Computed values

LiCrPO4 (P21/m) / r2SCAN+U+rVV10 / maximum local magnetic moment 3.10 Bohr magnetons / net magnetization 0.00 T / lowest energy among non-FM spin configurations, referenced to FM -61 meV per magnetic atom
MgNiMnF6 (Cm) / DFT-PBE / density 3.83 g/cm³ / energy above the convex hull of competing phases 35 meV per atom / cohesive energy E_c 4.41 eV atom⁻¹
Ga4Zr (Cmmm) / DFT-PBE / density 6.91 g/cm³ / energy above the convex hull of competing phases 74 meV per atom / cohesive energy E_c 3.66 eV atom⁻¹ / electronic density of states at the Fermi level N(E_F) 0.51 per eV per atom
Ba3LiN (P6_3/mmc) / r2SCAN+rVV10 / calculated energy gap 0.00 eV
Mn4CsAsSe3 (Amm2) / DFT-HSE06 / net magnetization 0.00 Bohr magnetons per atom
mullite-type Mn2PrO5 / r2SCAN+U (remark: 4f moments left out; the magnetic order is undecided) / net magnetization 0.88 Bohr magnetons per atom
In2Se2S (Cm) / DD-RSH-CAM with spin-orbit coupling / calculated energy gap 1.78 eV
CoMnO3(OH) (P21) / r2SCAN+U / shear modulus 144 GPa / E 350 GPa